{"formula": "MgPd6As4", "sg": "No. 187", "xc": "DFT-r2SCAN", "partial DOS of Pd 4d states at EF per eV and Pd atom": 0.34, "partial DOS of As 4s states at EF per eV and As atom": 0.078, "partial DOS of As 4p states at EF per eV and As atom": 0.47}
{"formula": "Mg2TiZn3", "sg": "No. 123", "xc": "DFT-r2SCAN", "partial DOS of Ti 3d states at EF per eV and Ti atom": 1.34, "partial DOS of Zn 3d states at EF per eV and Zn atom": 0.009}
{"formula": "MnRuPdAl", "sg": "No. 216", "xc": "DFT-r2SCAN", "partial DOS of Mn 3d states at EF per eV and Mn atom": 0.35, "partial DOS of Ru 4d states at EF per eV and Ru atom": 1.17, "partial DOS of Pd 4d states at EF per eV and Pd atom": 0.32, "partial DOS of Al 3p states at EF per eV and Al atom": 0.15}
{"formula": "UW3O11", "sg": "Pmma", "xc": "r²SCAN+U", "partial DOS of U 6d states at EF per eV and U atom": 0.005, "partial DOS of U 5f states at EF per eV and U atom": 0.097, "partial DOS of W 5d states at EF per eV and W atom": 0.27, "partial DOS of O 2p states at EF per eV and O atom": 0.019}